Computed values

Co monomer on Ta(100)
functional: r²SCAN+rVV10
minimum adatom–Ta distance at the TS of the lowest-barrier hop: 2.24 Å
z_TS − z_top(clean) for the lowest-barrier hop: 0.93 Å
net atomic charge from Bader analysis at the saddle of the easiest hop: -0.79 e
adatom local spin magnetic moment, magnitude, by Hirshfeld analysis at the saddle of the minimum-barrier hop: 1.25 μB

hydroxylated monoclinic HfO2(001), with 7.6 bridging OH per nm², C atom (in C12H29N3Ta; bonded to N and 3 C) of the adsorbed product of the step O-H* + Ta(NtBu)(NEt2)3 → O-Ta(NtBu)(NEt2)2* + HNEt2, coverage 0.95 per nm²
functional: r²SCAN ΔSCF on r²SCAN+rVV10 geometries
remark: its lab check passed, but had no case like this; the product may have lower forms
C 1s core-level binding energy (CLBE, from the surface's pre-adsorption vacuum level, aligned to one measured peak): 290.62 eV

wurtzite GaN with 4.17% of the anions replaced by P, stress-free, Ga48P2N46 cell, uniform polarization reversal through the layered hexagonal structure
functional: r²SCAN+rVV10
cell volume per cation at the saddle point: 23.00 Å³
saddle-point c/a ratio: 1.452
calculated band-gap energy (at the transition state): 1.68 eV

α-quartz SiO2 in P3221, Zr on Si's site next to Zr on Si's site, net spin 0 μB at charge 0 and 1 μB at charge -1, in a metastable form at charge -1
functional: HISS
remark: the same atoms are lower as another defect; the pair isn't bound at some charges; one vibration describes it poorly; such barriers missed their lab check, and real ones can be far lower
electron capture barrier E_b (classical, CCD, initial charge state q = 0): 0.09 eV
nonradiative electron capture barrier in the Marcus approximation, charge state 0 before capture: 0.06 eV

the transition state of the gas-phase protolysis NbH3Cp2 + HI → NbH2Cp2I + H2, singlet path
functional: ωB97X-D3(BJ)
hydrogen–hydrogen separation in the developing bond: 0.77 Å
Mayer bond index of the incipient H–H bond: 0.82

CHF₃ on the bare GaN(10-10) surface, coverage 1.01 per nm², intact
functional: HSE06-D3//r²SCAN+rVV10
remark: not checked against measurements
E_ad (negative values indicate attraction to the surface): -0.48 eV

reaction Ru(C6H6)* → Ru(cyclo[CCHCHCHCHCH])* + H* on Ru/Si-terminated CsCl-type RuSi(110) precovered with 14.4 Si per nm², 0.97 nm² cell
functional: RPBE//rev-vdW-DF2
remark: the surface itself rearranges; the barrier may be too low, as DFT didn't follow the whole path; it binds differently on the clean surface
difference in gas-referenced transition-state energy between the covered and clean surfaces (covered − clean): -0.69 eV

RhSi in Pnma, interstitial C, another low site, C next to 3 Si and 2 Rh, 1.43 Å from the nearest ideal Rh site
functional: r²SCAN
nearest C–Si separation: 1.85 Å
nearest C–Rh separation: 1.91 Å

amorphous In-Ga-Zn oxide (In:Ga:Zn = 5:1:6), Ga atom (bonded to 5 O; to 4 O without the defect; 2.59 Å from the defect) at interstitial H (charge -1; as a hydroxyl; nearest metals Zn at 2.4 Å, Zn at 2.4 Å, Zn at 2.4 Å, Ga at 2.6 Å and In at 2.7 Å)
functional: r²SCAN
remark: such values missed their lab check; a learned potential made the glass; it may ionize in a larger cell; metals trap two of the electrons, and in HSE06 such forms are almost never as stable as charge +1; includes a lasting rearrangement of the glass
⁷¹Ga NMR quadrupolar coupling parameter C_Q: -18.6 MHz
asymmetry parameter of the nuclear quadrupole interaction: 0.53

regular As-As bond with added H and F near the interface of Al2O3 on As-terminated In0.5Ga0.5As(001), 1.2 Å into the In0.5Ga0.5As from interface 1, the upper As-terminated (001) face of In0.5Ga0.5As against Al2O3
functional: r²SCAN
remark: one site in one model; includes a wider rearrangement of the stack; not checked against measurements
passivation reaction energy (exothermic negative), exchanging atoms with H₂ and F₂ gas molecules, Fermi level at mid-gap of In₀.₅Ga₀.₅As: -4.58 eV
passivation reaction energy (negative if exothermic) from HF (Fermi level at mid-gap of In0.5Ga0.5As): -1.76 eV

bare Nb(110), ordered monolayer of the carboxylic acid C13H26O2 (R-COOH → RCOO* + ½ H2, R = dodecyl), 3.72 molecules per nm², 2 per cell
functional: rev-vdW-DF2
remark: this kind of calculation missed its lab check; such tilts were far too large; a carboxylate has bent over, and binds through its carbon too
avg. tail tilt vs. surface normal: 50 degrees

missing O atom near the interface of an Al₂O₃ film on Si(001), 6.7 Å into the amorphous Al2O3 from interface 2, the lower (001) face of Si against Al2O3, at a site bonded to 3 Al
functional: HSE
remark: one site in one model; this method missed its lab check
isotropic 27Al hyperfine splitting constant of the atom bearing the most spin density, in the +1 charge state: 526.4 MHz

SiH₂Cl₂* → SiH₂Cl* + Cl* on Si-terminated Mo₃Si(110) with 8.9 Si/nm² preadsorbed, 1.35 nm² cell
functional: harmonic transition-state theory on r²SCAN+rVV10//rev-vdW-DF2
remark: the same calculation in rev-vdW-DF2 missed its lab check on clean surfaces' barriers
base-10 logarithm of the forward reaction rate constant in s⁻¹ at 200 °C: 4.7
base-10 logarithm of the forward reaction rate constant in s⁻¹ at 300 °C: 5.9
base-10 logarithm of the forward reaction rate constant in s⁻¹ at 400 °C: 6.8
common logarithm of the rate constant of the back reaction in s⁻¹ per site, at 300 °C and unit coverages: -1.6
reactive sticking coefficient at 300 °C (log10): -6.1

pristine (0001) facet of α-phase Al₂O₃, O atom (bonded to W, and to Al of the surface) of intact adsorbed WOCl4, coverage 0.73 per nm²
functional: PBEsol ΔSCF on r²SCAN+rVV10 geometries
remark: its lab check passed, but had no case like this; partly dissociated, with a bond stretched by over 18%; at best metastable, as a reacted form is lower; a bond of the surface opens; less sure, as electrons probably drifted into a level that the hole pulls down
O 1s core-level binding energy (CLBE, from the surface's pre-adsorption vacuum level, aligned to one measured peak): 537.48 eV
O 1s core-level shift with respect to the substrate line: 2.02 eV

gas-phase formation of Rh(CH₃)(CO)₄ and GaH(CH₃)₂ from RhH(CO)₄ and Ga(CH₃)₃ via ligand exchange
functional: ωB97M-V//ωB97X-D3(BJ)
Eckart tunneling correction factor for the highest transition state at 100 °C: 1
Eckart tunneling correction factor for the highest transition state at 200 °C: 1
Eckart tunneling correction factor for the highest transition state at 300 °C: 1
Eckart tunneling correction factor for the highest transition state at 400 °C: 1

a single Si adatom on Zr(0001)
functional: GGA-PBEsol
closest Zr separation at the energetically most favourable adsorption site: 2.59 Å
height above the topmost atom of the clean surface at the most stable adsorption site: 1.53 Å
abs(m_s) of the adatom from Hirshfeld partitioning, lowest-energy adsorption site: 0.00 μB

TaN in No. 189, point defect Cdᵢ
functional: PBEsol on r²SCAN geometries
remark: not checked against measurements; may not be converged with the cell's size; it pushes an atom of N off its site
dissolution energy of Cd, referenced to bulk Cd: 11.22 eV

Si, complex of a substitutional gold dopant and the vanadium interstitial, charge 0, spin 1, about C3v symmetry, nucleus: Si with 3 Si at 2.32 to 2.33 Å and 1 Au at 2.34 Å, 4.92 Å from the atom with the most spin
functional: HSE
remark: the isotropic part lacks core polarization
Si-29 contact hyperfine constant: 18.6 MHz
²⁹Si dipolar hyperfine coupling T (A∥ = a_iso + 2T): 7.96 MHz

Ge in No. 227, interstitial Cr at the coherent twin boundary on (111), charge +1
functional: PBEsol on rescaled r²SCAN geometries (VASP)
remark: not checked against measurements
ΔE_seg, most favourable site in the fault, negative values favouring segregation: -0.004 eV

HfZrO4 in Pc, La on Hf's site next to Ti on Hf's site, an ordered alloy, in its lowest form at each charge
functional: r²SCAN
remark: the pair may not be bound; not checked against measurements
V_rel (q = -2, E_F = VBM): 14.7 Å³
relaxation volume of the defect with charge -2, electron chemical potential at the CBM: 10.5 Å³

GeSe with an amorphous structure, reaction Ge-Ge + H2 → Ge-H + H-Ge of one molecule with one Ge-Ge bond, at one 2.55 Å bond picked as typical, with the attacked Ge bonded to 2 Se and 2 Ge, and the leaving Ge to 3 Se and 1 Ge at angles of 105°, 115° and 132° to the bond
functional: rev-vdW-DF2 on r²SCAN+rVV10 geometries
remark: barely checked against measurements; a learned potential made the glass; other bonds change too; probably about 0.2 eV too low, to judge by coupled cluster on molecules; includes a lasting rearrangement of the glass; a higher saddle may lie on the way
TS energy (relative to the isolated molecule and bare glass): 1.32 eV

interstitially incorporated Ru in amorphous SrTiO₃, charge +3, Fermi level at mid-gap, mean over cells' lowest sites
functional: DD-PBE0 on r²SCAN geometries
remark: not checked against measurements; a learned potential made the glass
dissolution energy with respect to a free Ru atom: -4.19 eV

tetragonal (P42/nmc) Hf0.5Zr0.5O2 with La on 6.25% of the cation sites and Cl on 3.12% of the anion sites, stress-free, one quasi-random Hf15Zr15La2O62Cl2 cell
functional: r²SCAN+rVV10
remark: not checked against measurements; the tetragonal cell is distorted, and is tetragonal only on average
mean high-frequency relative permittivity: 4.89

H diffusion along the Σ7 (0001) twist grain boundary in hcp Ru
functional: r²SCAN
remark: this method missed its lab check
E_seg relative to the most stable bulk Ru site (negative = bound): -0.21 eV